DFT results

According to r2SCAN, Ca2RhIr3Sn4 (space group P-4m2) has a shortest Ir–Sn bond length of 2.60 angstrom, a shortest Rh–Sn bond length of 2.62 angstrom and a shortest Ca–Sn bond length of 3.37 angstrom.
According to r2SCAN, GeNb6Ta (space group No. 166) has a B0 of 180 GPa.
According to r2SCAN+rVV10 shifted to the HSE06 gap, MgSe4SnTl2 (space group No. 121) has a n(E ⊥ c) at 589 nm of 3.32 and a c-axis refractive index at 589 nm of 3.27.
At the r2SCAN level, Y3Co4Al4 (space group I-43m) (remark: metallic, and in good metals electrons carry most of the heat) shows a K/μ of 2.02, a longitudinal elastic wave velocity (vl) of 5.08 km s⁻¹, a shear sound velocity of 2.77 km s⁻¹, a Debye sound velocity vD of 3.09 km s⁻¹, a Debye characteristic temperature of 354 K and a minimum lattice thermal conductivity κ_min of 0.88 W/(m·K).
At the r2SCAN level, CoAuSb2 (space group P-3m1) shows an imaginary part of the interband dielectric function at 3 eV of 20 and an imaginary part of the interband dielectric function at 5 eV of 7.1.
According to r2SCAN+U, AmFeKLaO6 (space group No. 216) has a me* of 1.50 mₑ.
According to r2SCAN, AgLiMg3 (space group No. 63) has a mean Bader effective charge QB of Li of 0.83 e, a mean Bader effective charge QB of Mg of 0.92 e and a mean Bader effective charge QB of Ag of -3.60 e.
At the r2SCAN level, As2CuLa (space group No. 129) shows an electronic DOS at the Fermi energy of 0.23 per eV per atom.